{"formula": "monoclinic TaOI2", "sg": "C2/m, #12", "case": "two-dimensional crystal, 2 monolayers", "xc": "HISS", "calculated band gap [eV]": 2.16}
{"formula": "Sb3AsS6", "case": "I dopant on a S site (I_{S}) (site 4 of 6) in a sheet, substituted fraction x = 1/18", "xc": "r2SCAN meta-GGA", "remark": "doubtful: it relaxed to a cell whose proportions differ from the given one's by over 8%", "substitutional energy [eV]": 0.44}
{"formula": "LaCoPdSb2", "sg": "Cmme", "case": "Mn substituting for Co, 1 in 6", "xc": "PET-OMat-S (machine-learned potential)", "substitutional energy [eV]": 0.64}
{"formula": "Mo3Al2C", "sg": "P4132", "case": "Pt substituting for Al, 6.25% Pt", "xc": "GGA-PBEsol", "remark": "doubtful: the cells may differ in a second way, such as a distortion that only some of them made, so their differences needn't come from the stated change", "density of states within about 0.4 eV of the Fermi energy [states/eV per atom]": 0.631}